Computed values

- Al₅Cu₂Ag₂Ir (Cm): DFT (PBEsol) N(E) within ~0.2 eV of EF 0.278 states/eV per atom
- La2Au6Si (P-3m1): HSE06 hybrid DFT N(E) within ~0.2 eV of EF 0.393 states/eV per atom
- CaCu5-type Ni₅La: DFT (PBEsol) N(E) within ~0.2 eV of EF 1.060 states/eV per atom, spin polarization near EF -22.22 %, maximum local spin moment 0.315 μB
- AlNb₃ (P4/mmm): r2SCAN meta-GGA N(E) within ~0.2 eV of EF 0.641 states/eV per atom
- NiCu₂Ag₃Sb₂ (R3m): DFT (PBEsol) N(E) within ~0.2 eV of EF 0.240 states/eV per atom
- NiCoZr₂ (Amm2): vdW-DF3-opt1 N(E) within ~0.2 eV of EF 0.844 states/eV per atom, mean magnitude of the group velocity on the Fermi surface 3.033 10⁵ m/s
- Sn₃NiMn₂ (Cmmm): DFT (PBEsol) N(E) within ~0.2 eV of EF 0.691 states/eV per atom, spin polarization near EF -40.85 %, Hill-averaged shear modulus GH 52.91 GPa, polycrystalline Young's modulus (Hill) 137.7 GPa, maximum local spin moment 2.120 μB, ν (Hill average) 0.301
- Sn₄AgAuNiCo (Cm): HISS N(E) within ~0.2 eV of EF 0.339 states/eV per atom
- Fe₂UP₂ (P4/nmm), under biaxial strain of +1.5% in the (001) plane: optB86b-vdW N(E) within ~0.2 eV of EF 1.057 states/eV per atom, spin polarization near EF 45.77 %, maximum local spin moment 0.443 μB
- MoCdN₂ (P6₃mc), ε_[0001] = -1.5%, uniaxial: vdW-DF-cx N(E) within ~0.2 eV of EF 0.137 states/eV per atom
- CeAg₂N₂ (P3̄m1), under biaxial strain of +1.2% in the (0001) plane: DFT (PBEsol) N(E) within ~0.2 eV of EF 0.133 states/eV per atom, energy relative to the unstrained structure 2.092 meV/atom, mean in-plane normal stress in the tension-positive convention 2.101 GPa
- Ru4CuAl5 (P4/mmm), -1.5% uniaxial strain along [100]: TASK N(E) within ~0.2 eV of EF 0.541 states/eV per atom